Computed values

the aqueous oxidation of the Zn-Te bond of Zn(OH)(H2O)2-TeH (a cluster model of ZnTe) by Br2, 3 further explicit waters, etchant at 1 mol/L, multistep oxidation
functional: ωB97M-V/C-PCM//B3LYP-D4
remark: this method missed its lab check; the vibrations don't confirm a saddle; includes the metal's uptake of water; the metal may hold too few waters
Gibbs energy of the fourth transition state relative to the separated reactants (Zn-Br forms and Zn-Te breaks, 25 °C): -158.1 kJ/mol